gas-phase reaction e + TeO2(OH)2 → OH⁺ + TeO2(OH) + 2e by B2GP-PLYP-D3(BJ)//ωB97X-D3(BJ) (remark: not checked against measurements) -> thermodynamic threshold (T = 0 K) 15.72 eV
gas-phase dissociative ionization e⁻ + AlCl(NHtBu) → Al(NHtBu)⁺ + Cl + 2 e⁻ by PBE0-D3(BJ)//ωB97X-D3(BJ) (remark: not checked against measurements) -> thermodynamic threshold (T = 0 K) 11.10 eV
gas-phase dissociative ionization e⁻ + GaMe2(acac) → GaMe(acac) + CH3⁺ + 2 e⁻, acac: acetylacetonato by B2GP-PLYP-D3(BJ)//ωB97X-D3(BJ) (remark: not checked against measurements) -> thermodynamic threshold (T = 0 K) 13.11 eV
the gas-phase dissociative electron attachment e⁻ + Si(O)HBr → SiHBr⁻ + O by PBE0-D3(BJ)//ωB97X-D3(BJ) (remark: not checked against measurements) -> thermodynamic threshold (T = 0 K) 4.46 eV
formation of the Sn(NH2)2⁺/H⁻ ion pair in electron collisions with free SnH(NH2)2 molecules by ωB97M-V//ωB97X-D3(BJ) (remark: not checked against measurements) -> thermodynamic threshold (T = 0 K) 8.78 eV
gas-phase dissociative ionization e⁻ + Hf(OMe)4(PH3) → Hf(OMe)3(PH3)⁺ + OCH3 + 2 e⁻ by r2SCAN-D4//ωB97X-D3(BJ) (remark: not checked against measurements) -> thermodynamic threshold (T = 0 K) 9.29 eV
dissociative electron attachment to gas-phase TeO2Br yielding Br⁻ and TeO2 by CCSD(T)//ωB97X-D3(BJ) (remark: not checked against measurements) -> thermodynamic threshold (T = 0 K) -2.69 eV
dissociative electron attachment to gas-phase PHBr yielding PH⁻ + Br by r2SCAN-D4//ωB97X-D3(BJ) (remark: not checked against measurements) -> thermodynamic threshold (T = 0 K) 1.85 eV